Computed values

[BEEF-vdW] CoPdSi [P4/nmm], (100) surface, 14.0 Å film: electron work function = 4.9 eV
[mBEEF] rhombohedral Ge2Te3(11-20) slab [R-3m], 10.1 Å film: electron work function = 5.2 eV